Computed values

Calculations on the reaction C5H14NSi* → CH3* + C4H11NSi* at a full inhibitor layer of (dimethylamino)trimethylsilane (bound by SiMe3(NMe2) → SiC5H14N* + H*; 2.7 per nm²) on clean CoSi$_2$(111) surface with Si-Co-Si trilayer termination (slab cell with a surface area of 1.10 nm²) with RPBE//r2SCAN+rVV10 (remark: r2SCAN+rVV10 missed its lab check on layers' densities and losses) yield an activation energy barrier of 2.95 eV.
With ωB97M-V//r2SCAN+rVV10, we obtain for the reaction O-H* + Hf(NEtMe)4 → O-Hf(NEtMe)3* + HNEtMe (Hf(NEtMe)4 = tetrakis(ethylmethylamido)hafnium) on 4H-SiC(0001) slab with every top-layer silicon atom terminated by one OH group (slab cell with a surface area of 1.80 nm²) (remark: r2SCAN+rVV10 missed its lab check on barriers; on the hexagonally stacked one of this polytype's two terraces) a reaction barrier from the adsorbed state of 0.27 eV and a transition-state energy relative to the separated reactants of -0.64 eV.
With rev-vdW-DF2//r2SCAN+rVV10, we obtain for the reaction C8H10N* + H2O → PhNMe2 + OH* at a full inhibitor layer of N,N-dimethylaniline (bound by PhNMe2 → C8H10N* + ½ H2; 1.9 per nm²) on clean Ru(0001) (slab cell with a surface area of 1.57 nm²) (remark: r2SCAN+rVV10 missed its lab check on layers' densities and losses; a higher saddle may lie on the way) a reaction barrier from the adsorbed state of 1.04 eV and a transition-state energy relative to the separated reactants of 0.66 eV.
With ωB97M-V//r2SCAN+rVV10, we obtain for the reaction F* + MoOCl4 → Cl* + MoOFCl3 on SiO$_2$ (amorphous, 4.1 surface F per nm²) (slab cell with a surface area of 1.45 nm²) (remark: r2SCAN+rVV10 missed its lab check on barriers; a higher saddle may lie on the way; one patch of a glass that a learned potential made; the slab has a lower form) a reaction barrier from the adsorbed state of 1.34 eV and a transition-state energy relative to the separated reactants of 0.56 eV.
Calculations on the reaction Mo(CO)2(NO)* + H2 → Mo(CO)(NO)(H2)* + CO (with further changes of bonds, with the co-reactant's H-H bond parted) on hydroxylated monoclinic ZrO2(-111), with 4.5 bridging OH per nm², carrying the product of O-H* + Mo(MeCp)(CO)2(NO) → O-Mo(CO)2(NO)* + MeCpH (slab cell with a surface area of 1.33 nm²) with rev-vdW-DF2//r2SCAN+rVV10 (remark: not checked against measurements; the reference surface relaxed to a lower form) yield a reaction barrier from the adsorbed state of 1.05 eV, a transition-state energy relative to the separated reactants of 0.99 eV and an energy of the adsorbed products relative to the separated reactants of 0.93 eV.
Calculations on the reaction N-H* + Hf(MeCp)2Me(OMe) → N-Hf(MeCp)2Me* + MeOH (Hf(MeCp)2Me(OMe) = methoxo(methyl)bis(methylcyclopentadienyl)hafnium) on amorphous Si$_3$N$_4$ with F and NH surface densities of 4.3 and 4.3 nm⁻², respectively (slab cell with a surface area of 1.16 nm²) with optB88-vdW//r2SCAN+rVV10 (remark: r2SCAN+rVV10 missed its lab check on barriers; its edge-sharing tetrahedra may be unusually reactive; one patch of a glass that a learned potential made; the slab has a lower form) yield a reaction barrier from the adsorbed state of 1.20 eV and a transition-state energy relative to the separated reactants of -0.01 eV.
Calculations on the reaction Ru(C5H5)(C5H4)* + H2 → RuH(C5H4)* + CpH on wurtzite CoO(0001) with 5.7 bridging OH per nm² (a model of cobalt's native oxide), carrying the product of RuCp2 → C10H9Ru* + H* (by C-H scission, and then H2O leaves to the gas, taking the surface's OH with it) (1.40 nm² cell) with HSE06-D3(BJ)//r2SCAN+rVV10 (remark: not checked against measurements; the precursor's own reaction is doubtful) yield a reaction barrier from the adsorbed state of 2.02 eV, a transition-state energy relative to the separated reactants of 1.89 eV, an energy of the adsorbed products relative to the separated reactants of 1.76 eV, a ΔE$_{rxn}$ (separated reactants → separated products) of 2.86 eV and an energy required to desorb the gaseous product of 1.09 eV.
With optB88-vdW//r2SCAN+rVV10, we obtain for the reaction Ru(EtCp)2 → C14H17Ru* + H* (by C-H scission; Ru(EtCp)2 = bis(ethylcyclopentadienyl)ruthenium) at a full inhibitor layer of (dimethylamino)trimethylsilane (bound by SiMe3(NMe2) → SiC5H14N* + ½ H2; 2.0 per nm²) on clean Cu(100) (slab cell with a surface area of 1.01 nm²) (remark: not checked against measurements; crowded by its periodic images) a reaction barrier from the adsorbed state of 2.33 eV.